Simulation summary

AlCl3(ads) on Ru(0001) by detailed balance with unit sticking on optB88-vdW//rev-vdW-DF2 (remark: the same calculation in rev-vdW-DF2 missed its lab check on binding energies; some starts fell apart, so it may be short-lived) → log10 of the thermal desorption rate constant k$_{des}$ in s⁻¹ at 200 °C -7.5, log10 of the thermal desorption rate constant k$_{des}$ in s⁻¹ at 300 °C -3.4, log10 of the thermal desorption rate constant k$_{des}$ in s⁻¹ at 400 °C -0.6
SiCl$_3$CH$_3$ adsorbed on the Ir(111) surface by detailed balance with unit sticking on rev-vdW-DF2 (remark: this method missed its lab check on binding energies) → log10 of the thermal desorption rate constant k$_{des}$ in s⁻¹ at 200 °C 11.1, log10 of the thermal desorption rate constant k$_{des}$ in s⁻¹ at 300 °C 11.9, log10 of the thermal desorption rate constant k$_{des}$ in s⁻¹ at 400 °C 12.4
adsorbed SiH$_2$Cl$_2$ on Si-terminated Mo$_3$Si(110) by detailed balance with unit sticking on rev-vdW-DF2 (remark: this method missed its lab check on binding energies; some starts fell apart, so it may be short-lived) → log10 of the thermal desorption rate constant k$_{des}$ in s⁻¹ at 200 °C 0.8, log10 of the thermal desorption rate constant k$_{des}$ in s⁻¹ at 300 °C 3.6, log10 of the thermal desorption rate constant k$_{des}$ in s⁻¹ at 400 °C 5.5
O$_2$ adsorbed on the Rh(111) surface by detailed balance with unit sticking on optB88-vdW//rev-vdW-DF2 (remark: the same calculation in rev-vdW-DF2 missed its lab check on binding energies; some starts fell apart, so it may be short-lived) → log10 of the thermal desorption rate constant k$_{des}$ in s⁻¹ at 200 °C -1.3, log10 of the thermal desorption rate constant k$_{des}$ in s⁻¹ at 300 °C 1.8, log10 of the thermal desorption rate constant k$_{des}$ in s⁻¹ at 400 °C 3.9
Al(CH3CH(CH2)CH3)2(EtCp) adsorbed on Al/Ni-terminated NiAl(110) by detailed balance with unit sticking on r2SCAN+rVV10//rev-vdW-DF2 (remark: the same calculation in rev-vdW-DF2 missed its lab check on binding energies; some starts fell apart, so it may be short-lived) → log10 of the thermal desorption rate constant k$_{des}$ in s⁻¹ at 200 °C 5.5, log10 of the thermal desorption rate constant k$_{des}$ in s⁻¹ at 300 °C 7.9, log10 of the thermal desorption rate constant k$_{des}$ in s⁻¹ at 400 °C 9.5
PhEt adsorbed on Mo(321), PhEt: ethylbenzene by detailed balance with unit sticking on rev-vdW-DF2 (remark: this method missed its lab check on binding energies) → log10 of the thermal desorption rate constant k$_{des}$ in s⁻¹ at 200 °C -10.0, log10 of the thermal desorption rate constant k$_{des}$ in s⁻¹ at 300 °C -5.0, log10 of the thermal desorption rate constant k$_{des}$ in s⁻¹ at 400 °C -1.6
adsorbed AlFI$_2$ on Al-terminated Al$_3$Ta(110) by detailed balance with unit sticking on optB88-vdW//rev-vdW-DF2 (remark: the same calculation in rev-vdW-DF2 missed its lab check on binding energies) → log10 of the thermal desorption rate constant k$_{des}$ in s⁻¹ at 200 °C -9.5, log10 of the thermal desorption rate constant k$_{des}$ in s⁻¹ at 300 °C -4.8, log10 of the thermal desorption rate constant k$_{des}$ in s⁻¹ at 400 °C -1.6
SiCl$_4$ adsorbate on the Co/Si-terminated CoSi$_2$(110) facet by detailed balance with unit sticking on rev-vdW-DF2 (remark: this method missed its lab check on binding energies) → log10 of the thermal desorption rate constant k$_{des}$ in s⁻¹ at 200 °C 11.8, log10 of the thermal desorption rate constant k$_{des}$ in s⁻¹ at 300 °C 12.4, log10 of the thermal desorption rate constant k$_{des}$ in s⁻¹ at 400 °C 12.7
adsorbed Ti[N(CH$_3$)$_2$]4 on the aluminum-terminated (110) surface of Al$_3$Ti by detailed balance with unit sticking on optB88-vdW//rev-vdW-DF2 (remark: the same calculation in rev-vdW-DF2 missed its lab check on binding energies) → log10 of the thermal desorption rate constant k$_{des}$ in s⁻¹ at 200 °C 6.6, log10 of the thermal desorption rate constant k$_{des}$ in s⁻¹ at 300 °C 9.5, log10 of the thermal desorption rate constant k$_{des}$ in s⁻¹ at 400 °C 11.4
CH2CNH adsorbed on Ni/Si-terminated NiSi(111) by detailed balance with unit sticking on optB88-vdW//rev-vdW-DF2 (remark: the same calculation in rev-vdW-DF2 missed its lab check on binding energies) → log10 of the thermal desorption rate constant k$_{des}$ in s⁻¹ at 200 °C -7.9, log10 of the thermal desorption rate constant k$_{des}$ in s⁻¹ at 300 °C -3.2, log10 of the thermal desorption rate constant k$_{des}$ in s⁻¹ at 400 °C 0.0
SiBr3N(CH3)2 adsorbed on Si-terminated C49-TiSi2(021) (axes a < c < b) by detailed balance with unit sticking on r2SCAN+rVV10//rev-vdW-DF2 (remark: the same calculation in rev-vdW-DF2 missed its lab check on binding energies) → log10 of the thermal desorption rate constant k$_{des}$ in s⁻¹ at 200 °C 11.0, log10 of the thermal desorption rate constant k$_{des}$ in s⁻¹ at 300 °C 12.2, log10 of the thermal desorption rate constant k$_{des}$ in s⁻¹ at 400 °C 13.0
cyclo[C(CH2)CHCHCHCH] adsorbed on Sc/Si-terminated ScSi(010) (axes c < a < b) by detailed balance with unit sticking on optB88-vdW//rev-vdW-DF2 (remark: the same calculation in rev-vdW-DF2 missed its lab check on binding energies) → log10 of the thermal desorption rate constant k$_{des}$ in s⁻¹ at 200 °C -16.2, log10 of the thermal desorption rate constant k$_{des}$ in s⁻¹ at 300 °C -10.3, log10 of the thermal desorption rate constant k$_{des}$ in s⁻¹ at 400 °C -6.2